Computed values

compound & symmetry & case & method & result \\
\hline
ZrMoN2 & Pnma & (101) surface & r²SCAN & E_surf 2.03 J m⁻² \\
Al2Fe2SiTe2 & P21/m & - & r²SCAN & maximum atomic magnetic moment μ_max 2.38 μB; magnetization 0.00 T; magnitude of the spin polarisation P at the Fermi energy 0.00 %; energy of the lowest non-ferromagnetic order relative to the ferromagnetic state -58 meV per magnetic atom \\
Sn2CuNa3Ge2 & Pmmn & - & HSE06 & E_form -0.14 eV/atom \\
ZnHgGeS4 & I-4 & - & r²SCAN & theoretical density 4.94 g/cm³; formation energy with respect to competing phases 12 meV/atom; atomisation energy per atom 3.03 eV/atom \\
CuLuO3 & Pnma & - & HSE06 & BTE-calculated κ_latt in the direction of easiest heat flow at room temperature (DFT-HSE06) 9.67 W m-1 K-1 \\
NaAl(CN2)2 & Pnma & - & r2SCAN+rVV10 & theoretical density 2.18 g/cm³; formation energy with respect to competing phases 68 meV/atom; atomisation energy per atom 5.52 eV/atom \\
WSi2 & Cccm & - & r²SCAN & net magnetization 0.00 μ_B/atom \\
Ag2GaVO2(AsO4)2 & Pna21 & - & r2SCAN+rVV10 & net magnetization 0.00 μ_B/atom \\
SnAlAuTe4 & Imma & - & HSE06+D3 & E_form -0.21 eV/atom \\
Er2O2Se & P-3m1 & - & r²SCAN & Fröhlich coupling constant for holes 1.91; large hole polaron binding energy 100.4 meV; large-polaron mass m_pol (holes) 1.152 m_e; ⟨ħω_LO⟩ 51 meV; optical dielectric constant entering the Fröhlich polaron model 5.09; ε_static (polaron model input) 13.1 \\
GaZn3MgAsSe4 & R3m & - & TASK & excess of the minimum direct energy gap over Eg (DFT, TASK functional) 0.00 eV \\
Hf4ScN4 & I4/m & - & the bands' velocities (r2SCAN, with PBEsol's spin-orbit correction) & bare plasma frequency from the r2SCAN functional, after any correction for spin-orbit effects 4.08 eV \\
Nb8Ca7O24 & Pm & - & r²SCAN & shear modulus 86 GPa; elastic modulus 222 GPa \\
Y5N3F4 & R-3m & - & r2SCAN+D4 & volume per atom 14.0 Å³ per atom \\
Ta2VO6 & P42/mnm & - & HSE06, on the structure from r2SCAN+U, of the electrons alone, at long wavelengths & refractive index 2.356; birefringence magnitude 0.227 \\
NbAlSr4O8 & P21/c & - & r2SCAN+rVV10 & volume per atom 14.4 Å³ per atom \\